Calculated properties

| crystal | symmetry | case | theory | result |
|---|---|---|---|---|
| tetragonal PdCuIn₄ | I422, no. 97 | - | DFT (PBE) | cell parameter a 6.692 Å; lattice constant c 5.539 Å; D_calc 8.423 g/cc; average nearest-neighbour interatomic distance 2.834 Å; Cu–neighbour distance averaged over the 10 closest atoms 2.847 Å |
| trigonal Cs₂TiF₆ (caesium hexafluorotitanate) | P-3m1, no. 164 | O(F), 5.56% O | DFT (PBEsol) | cell parameter a 6.175 Å; lattice constant c 4.995 Å; avg. dopant–NN distance 1.905 Å; atomic volume change ΔΩ/Ω0 0.534 % |
| triclinic In₄P₂AsSb | P1, no. 1 | Ge(Sb), 1 in 4 | DFT (PBEsol) | cell parameter a 4.221 Å; length of lattice vector b 7.451 Å; lattice constant c 7.490 Å; mean dopant-site bond length (CN = 4) 2.610 Å; atomic volume change ΔΩ/Ω0 -1.375 % |
| trigonal NbMoS₄ | P-3m1, no. 164 | - | r2SCAN+D3(BJ) | cell parameter a 3.250 Å; lattice constant c 24.43 Å |